Simulation summary

r²SCAN run on Ga4TiO8 (space group C2/m), at 4 GPa finished: volume = 11.0 Å³/atom